First-principles data

Crystal; Symmetry; Case; Method; Remark; Result; measured
tetragonal Zr2SnSiO8; #119; +2% (001) biaxial strain, out-of-plane dimension fixed; rigid-ion Morse (force field); -; "strain energy Es 15.33 meV per atom; average in-plane stress (tensile positive) 9.575 GPa"; -
cubic Mn; #229; -; revPBE; not the ground state; "DOS near EF (about ±0.2 eV) 2.043 states/eV per atom; avg. Fermi velocity vF 2.523 10⁵ m/s; near-EF spin polarization 59.64 %; highest spin moment of any atom 0.896 μB"; Mn (α, I-43m): ordered moment 0.5 μB (for Mn, neutron diffraction)
trigonal AlBNP; #156; +1% isotropic strain within the (0001) plane; PBE; -; "a-axis lattice constant 3.205 Å; unit cell dimension c 5.316 Å; theoretical density 2.906 g/cc; ⟨dNN⟩ 1.784 Å; shortest P–neighbor distance in the first coordination shell 1.998 Å; longest P–X distance (X = first-shell neighbor) 1.998 Å"; -
monoclinic Hf5ZrN6; #10; under uniaxial strain of -1% in the [010] direction; PBEsol; -; "DOS near EF (about ±0.4 eV) 0.288 states/eV per atom; strain energy Es 1.340 meV per atom; σ_uniaxial (tensile > 0) -3.669 GPa"; -
AlB2-type YB2; -; +2.4% isotropic strain within the (0001) plane; PBE; -; strain perpendicular to the (0001) plane -0.967 %; -
wurtzite InN; #186; under uniaxial strain of -0.5% in the [0001] direction; GFN1-xTB (tight binding); -; lowest optical-branch frequency at the BZ center (negative for an imaginary mode) 67.39 cm^-1; -
CdMgSeTe; P4/mmm; -; LDA; -; volume 23 Å3/atom; -
tetragonal MgHg4S5; #119; -; r2SCAN; -; "polycrystalline shear modulus in the Voigt-Reuss-Hill approximation 15.70 GPa; Young's modulus (Voigt–Reuss–Hill average) 43.24 GPa; elastic constant C11 86.25 GPa; elastic constant C12 38.19 GPa; elastic constant C13 52.91 GPa"; -